Simulation summary

* amorphous indium gallium zinc oxide with an atomic ratio of In:Ga:Zn = 5:1:6, O atom (bonded to 2 In and 2 Zn at 1.95 to 2.42 Å), no defects, quench #3: DFT (r2SCAN) (remark: such values missed their lab check; a learned potential made the glass) ¹⁷O QCC (C_Q) 2.72 MHz, asymmetry η$_{Q}$ of the quadrupole coupling tensor 0.58
* InGaZnO$_{4}$ in a low-density amorphous state at 5.24 g/cm³, O atom (bonded to 1 In, 1 Ga and 1 Zn at 1.84 to 2.08 Å) (the lower in coupling of 2 such), no defects, quench #5: LAK on r2SCAN geometries (remark: such values missed their lab check; a learned potential made the glass; the sign means little, as η is near 1) ¹⁷O QCC (C_Q) -4.37 MHz
* gaseous Rh2(C8H10F3N2)4 (C8H10F3N2 has SMILES CC(C)(C)c1cc(C(F)(F)F)[n-]n1), from the crystal with space group I41/a, 2 formula units per primitive cell, an ordered model of a disordered crystal: r2SCAN on an unrelaxed geometry taken from a crystal energy of the S = 1 state relative to the S = 0 state 131 kJ/mol, energy of the S = 2 state relative to the S = 0 state 336 kJ/mol, energy of the S = 3 state relative to the S = 0 state 585 kJ/mol
* Pca2_1 Hf$_{0.5}$Zr$_{0.5}$O$_{2}$:Si with 6.25% Si on the cation sublattice and 1.56% uncompensated O vacancies on the O sublattice, cell and ions relaxed to zero stress, single Hf$_{15}$Zr$_{15}$Si$_{2}$O$_{63}$ SQS cell, single-domain state, 1 along the long axis, 3 along P measured from the fluorite phase: DFT (r2SCAN) (remark: not checked against measurements; the polar phase is strongly distorted) e33 -1.66 C/m², e31 -2.12 C/m², e32 -1.42 C/m², e15 -0.40 C/m², e24 0.63 C/m²
* w-AlN:Lu with Lu at 16.7% of cation sites, (0001) film, +3% biaxial strain, Al$_{40}$Lu$_{8}$N$_{48}$ SQS cell, homogeneous polarization switching via the h-BN-like structure: DFT (r2SCAN) (remark: the same calculation in r2SCAN+rVV10 missed its lab check; real films switch at far lower fields) forward intrinsic coercive field (maximum-slope estimate from the switching path) 21.4 MV/cm, backward-switching intrinsic E$_{c}$, from the steepest gradient of the energy–polarization path 21.4 MV/cm
* Ge(111) with a monolayer of H (one on each outermost Ge atom), etch step (*Ge)3GeH + HF(g) → (*Ge)2GeHF + *GeH (HF breaking the Ge-Ge back bond), lateral cell size: 1.25 nm²: HSE06-D3(BJ)//r2SCAN+rVV10 with a ωB97M-V cluster correction (remark: not checked against measurements) binding energy of the reactant to the surface (negative if bound) -0.13 eV, ΔE (separated reactants → product) 0.62 eV
* SiH3(NiPr2) adsorbed on fluorinated wurtzite ZnO(10-10), with 11.9 F per nm², coverage 0.75 per nm², intact: ωB97M-V//r2SCAN+rVV10 (remark: not checked against measurements; the surface is metastable, as it has a lower form; a bond of the surface opens) energy of adsorption, negative when adsorption is favorable -1.36 eV
* I adatom on Co(0001): r2SCAN+rVV10//rev-vdW-DF2 (remark: the same calculation in rev-vdW-DF2 missed its lab check) E$_{ad}$ (negative = bound) -3.42 eV, formation energy relative to HI(g) and H$_{2}$(g) -2.33 eV